Calculations on Nb2TaVGe2 [Immm] with MACE-MPA-0 (machine-learned potential) yield a Voigt–Reuss–Hill shear modulus of 63.89 GPa, an E_Hill of 170.9 GPa, a Voigt-Reuss-Hill Poisson ratio ν_VRH of 0.338, a speed of sound (longitudinal, polycrystalline) of 5.229 km s⁻¹, a transverse acoustic velocity vT in polycrystalline form of 2.590 km s⁻¹ and an elastic Debye temperature θD of 341.0 K.
With MACE-MPA-0 (machine-learned potential), we obtain for Ag3Rh3Ir6Al4 [Cm] an atomic volume of 14.8 Å³ per atom.
With HSE12s, we obtain for ordered Fe3Ga0.5In0.5 [P4/mmm] (remark: doubtful: it relaxed to a cell whose proportions differ from the given one's by over 8%) a DOS near EF (about ±0.2 eV) of 0.418 states/eV per atom, a spin polarization around the Fermi energy of -38.35 % and a largest single-site spin moment (m_max) of 3.311 μ_B.
With r²SCAN, we obtain for Ru7Al3 [C2/m] (at 2 gigapascals) a unit cell dimension a of 12.50 angstrom, a b of 4.307 angstrom, a unit-cell edge length c of 5.183 angstrom, a density of 9.688 g/cm³, a mean nearest-neighbour (NN) spacing of 2.546 angstrom and a shortest Ru–neighbor distance in the first coordination shell of 2.523 angstrom.
Calculations on BaLuTe2Br [P4/mmm] with WC yield an elastic stiffness constant C13 of 14.90 GPa, an elastic stiffness constant C33 of 101.3 GPa, an elastic stiffness constant C44 of 13.91 GPa, a Voigt-Reuss-Hill Poisson ratio ν_VRH of 0.280, a speed of sound (longitudinal, polycrystalline) of 3.432 km s⁻¹ and a transverse acoustic velocity vT in polycrystalline form of 1.898 km s⁻¹.
With r²SCAN, we obtain for Ti6CoPd [I4/mmm] a formation energy of -0.20 eV per atom.
With PBEsol+SOC, we obtain for TiTe3 [P4/mmm] (under biaxial strain of -2% in the (110) plane) a calculated Eg of 0.00 eV.
Calculations on Au2AgPd7Sn2 [Cm] with GGA-PBEsol yield a DOS near EF (about ±0.4 eV) of 0.451 states/eV per atom.
Calculations on La2Cu2AlInGa4 [Pmm2] (under biaxial strain of +0.75% in the (100) plane) with WC+SOC yield a DOS near EF (about ±0.2 eV) of 0.292 states/eV per atom.
With GGA-PBEsol, we obtain for Mn3Fe2Co2 [Fmmm] a DOS near EF (about ±0.2 eV) of 1.599 states/eV per atom, a spin polarization around the Fermi energy of 9.25 % and a largest single-site spin moment (m_max) of 2.248 μ_B.
Calculations on MgZn2O3 [P-3m1] (under biaxial strain of -0.8% in the (0001) plane) with r²SCAN yield an atomic volume of 9.5 Å³ per atom.
Calculations on Ba2Cu2PAs [P-6m2] (+3% biaxial strain in the (10-10) plane) with GGA-PBEsol yield an atomic volume of 24.3 Å³ per atom.
With GGA-PBEsol, we obtain for SnCu2SeS2 [C2/m] a ⟨dNN⟩ (Cu site, 4-fold coordination) of 2.327 angstrom.
With r²SCAN, we obtain for AgCuBi [I4/mmm] a formation energy of 0.14 eV per atom.
With r2SCAN+D3(BJ), we obtain for Ta2CrS6 [P-31m] a formation energy of -1.17 eV per atom.
With GGA-PBEsol, we obtain for Nb2CrMn3Ir6 [C2/m] (remark: doubtful) a DOS near EF (about ±0.4 eV) of 0.738 states/eV per atom, a spin polarization around the Fermi energy of -25.16 % and a largest single-site spin moment (m_max) of 2.212 μ_B.
With rVV10, we obtain for PbH3BrClF [Pnma] (on the lattice of SnH3BrClF) a harmonic average of the effective mass of holes over crystal directions of 2.499 m_e.
Calculations on C6H5NS3 [P21/m] (at 1 gigapascals) with rVV10 (remark: doubtful) yield a harmonic average of the effective mass of holes over crystal directions of 3.006 m_e.
Calculations on Na2MnF6 [C2/m] (same cell size and shape as Ag2MnF6) with vdW-DF-C09 yield a largest single-site spin moment (m_max) of 2.659 μ_B.
Calculations on CuZnAlO3 [P3m1] with optB88-vdW yield a DOS near EF (about ±0.2 eV) of 0.337 states/eV per atom.
With GGA-PBEsol, we obtain for PdS [P63/mmc] a DOS near EF (about ±0.2 eV) of 0.493 states/eV per atom.
Calculations on ZrTiMn2Co2 [P-4m2] with MACE-MPA-0 (machine-learned potential) yield an atomic volume of 13.3 Å³ per atom.
With WC, we obtain for Mo3Co2NiSi3 [P3m1] (under uniaxial strain of +2% in the [1-100] direction) a DOS near EF (about ±0.2 eV) of 0.587 states/eV per atom.
Calculations on Fe2PtPdNi4 [P4/mmm] with r²SCAN yield an atomic volume of 12.2 Å³ per atom.